NaLi3PbO4 (sodium lithium lead oxide) (P-1, #2) / AM05 (remark: doubtful) / hole eff. mass (directional harmonic avg.): 2.183 mₑ
RbAlHf2O6 (rubidium aluminum hafnium oxide) (P4/mmm, #123) / mBJ / hole eff. mass (directional harmonic avg.): 2.946 mₑ
ordered Mg0.75Cd0.25H2 (Cmmm, #65) / GGA-PBEsol / hole eff. mass (directional harmonic avg.): 0.809 mₑ
ordered YAl1.5Ga0.5N3 (P1, #1) / GGA-PBEsol / hole eff. mass (directional harmonic avg.): 1.254 mₑ / energy relative to the composition-weighted average of YAl2N3 and YGa2N3 in their Cmc21 forms: 1.357 meV/atom
InGaSeTe (P3m1), sheet, 2 layers / PBE+D3 / hole eff. mass (directional harmonic avg.): 1.614 mₑ
As1 Cs2 P1 Si1 (Ima2, #46) / PBE+D3(BJ) / hole eff. mass (directional harmonic avg.): 0.662 mₑ
InS (C2/m), sheet, 3 layers / r2SCAN+D4 / hole eff. mass (directional harmonic avg.): 1.419 mₑ
Mg1 S2 Se1 Zn2 (I-4m2, #119) / GLLB-SC / hole eff. mass (directional harmonic avg.): 0.494 mₑ
CdInGaS4 (cadmium indium gallium sulfide) (Ama2, #40) / GGA-PBEsol / hole eff. mass (directional harmonic avg.): 0.467 mₑ / energy relative to the composition-weighted average of CdIn2S4 and CdGa2S4 in their Ama2 forms: -15.59 meV/atom
In6 S1 Se5 (Cm, #8) / PBE+D3(BJ) / hole eff. mass (directional harmonic avg.): 0.140 mₑ
ordered ZnSe0.5S0.25Te0.25 (Pmm2, #25) / GGA-PBE (remark: doubtful) / hole eff. mass (directional harmonic avg.): 0.458 mₑ
3R-MoS2 (R3m), sheet, 3 layers / GGA-PBEsol / hole eff. mass (directional harmonic avg.): 0.756 mₑ
M'-lutetium tantalate (P2/c, #13) / r²SCAN / hole eff. mass (directional harmonic avg.): 2.004 mₑ
B1 Ga1 P2 (P3m1, #156) / WC / hole eff. mass (directional harmonic avg.): 0.324 mₑ
2H-MoTe2 (P63/mmc), sheet, 3 layers / vdW-DF-cx / hole eff. mass (directional harmonic avg.): 1.743 mₑ
antimony(III) telluride (Pnma, #62) / DFT-LDA / hole eff. mass (directional harmonic avg.): 2.231 mₑ [measured: Sb2Te3 (R-3m): hole mass 0.34 m_e (lower valence band, pocket principal axis m2)]
MgCd2S3 (Cm) / PBE+D3(BJ) / hole eff. mass (directional harmonic avg.): 0.446 mₑ
Ga2 In1 S1 Se2 (Cm, #8), nanosheet, 2-layer slab / GGA-PBE / hole eff. mass (directional harmonic avg.): 3.999 mₑ
Mo1 S1 Se1 (Imm2, #44), nanosheet, 1L nanosheet / optB88-vdW / hole eff. mass (directional harmonic avg.): 0.673 mₑ
CaAl2Ga2O7 (calcium aluminum gallium oxide) (P-1, #2) / GGA-PBE (remark: doubtful) / hole eff. mass (directional harmonic avg.): 1.770 mₑ
SnPtS4 (tin platinum sulfide) (P2/m, #10), nanosheet, 3-layer slab / PBE+D3(BJ) / hole eff. mass (directional harmonic avg.): 0.901 mₑ
Al5PAs4 (R3m) / PBE+D3 / hole eff. mass (directional harmonic avg.): 0.273 mₑ
Zr4Co4BiSb3 (P-43m) / GGA-PBEsol / hole eff. mass (directional harmonic avg.): 1.336 mₑ / highest Γ-point phonon frequency of the simulation cell: 260.8 cm⁻¹ / energy relative to the composition-weighted average of ZrCoBi and ZrCoSb in their F-43m forms: 2.316 meV/atom
Hf2TiSnS8 (hafnium titanium tin sulfide) (Cm, #8) / PBE+D3(BJ) / hole eff. mass (directional harmonic avg.): 0.649 mₑ